With DFT (PBE), we obtain for ZnSiN2 (R3m) (+4.5% biaxial strain in the (11-20) plane) a calculated smallest direct gap of 0.282 eV.

Calculations on cubic BaCl₂ (at p = 4 GPa) with DFT (PBEsol) (remark: without LO-TO splitting) yield a maximum zone-center phonon frequency (no LO-TO splitting) of 195 cm-1.